With PBEsol, we obtain for Fe3Co4Pd (Pm, #6) (under biaxial strain of +0.75% in the (001) plane) a total magnetic moment per atom of 1.9 μ_B/atom.

With HSE06, we obtain for RbMgCrCl6 (P312, #149) (ferromagnetic (10-11) planes stacked antiferromagnetically) a total magnetic moment per atom of 0.0 μ_B/atom.